DFT results

Au (Im-3m), copper substitutional, 1 of 32 replaced by r2SCAN => density of states within about 0.4 eV of the Fermi energy 0.261 states/eV per atom
InGaS$_3$ (Cm), (0 1 0) facet, thickness t = 7.7 Å by PBEsol (remark: doubtful: it includes the strain energy of another functional's geometry) => E$_{surf}$ 0.32 J m-2
3R-NbSe2 (R3m), sheet, 1 layer by LDA => density of states within about 0.2 eV of the Fermi energy 0.908 states/eV per atom
D022 NbPd$_3$ (I4/mmm) by r2SCAN => density of states within about 0.2 eV of the Fermi energy 0.443 states/eV per atom, average Fermi velocity 4.840 10⁵ m/s
K$_2$Pt$_4$Se$_3$S$_3$ (Cm), neutral lithium at an interstitial site, 24 atoms per supercell by PBE => largest host-atom relaxation distance 0.140 angstrom
In$_3$W (Fm-3m) by PET-MAD-S 1.6 (machine-learned potential) => mean atomic volume 20.7 Å3/atom
Th$_2$SiGeO$_8$ (I-4m2), neutral oxygen self-interstitial, vs. pure elements, 48 atoms/cell by MACE-MPA-0+D3(BJ) (machine-learned potential) => energy of formation 1.38 eV
zinc-blende SnC (F-43m), (110) surface, 5.3 Å film, hydrogen-capped by HSE06@PBE => computed E$_g$ 3.06 eV
NaAgSe (P4/nmm) by HSE06 => computed largest gap near E$_F$ 1.052 eV, computed occupied-unoccupied gap 1.052 eV
CoMnCTe (Pmn2$_1$), (1 0 0) facet, thickness t = 8.8 Å by PBEsol => ⟨d$_{NN}$⟩ 2.012 angstrom, geometric slab thickness excluding atomic radii 8.130 angstrom, minimum atomic pair distance r$_{min}$ 1.800 angstrom
HfTi$_2$NbSi$_8$ (Pm), neutral silicon-site vacancy (site 7 of 8), vs. pure elements, 24 atoms/cell by PBEsol => energy of formation 1.32 eV
TiSiO$_4$ (Pmn2$_1$) by HSEsol => computed E$_g$^dir 3.128 eV
MgLu, slab cut parallel to the (11-20) plane, approx. thickness 10 Å, Sc instead of the outermost Lu by PBEsol => computed E$_g$ 0.00 eV
ordered Hf$_{0.5}$Ti$_{0.5}$O$_2$ (P2$_1$/m) by PBE => mean atomic volume 11.9 Å3/atom
chalcopyrite CdGeAs2 (I-42d) by HSE06+D3(BJ) => computed E$_g$^dir 0.452 eV; vs measured: band gap 0.53 eV
GeBiSbTe4 (R3m) by rVV10 => computed E$_g$^dir 0.366 eV; vs measured: GeBiSbTe4 (trigonal, R-3m): band gap 0.2 eV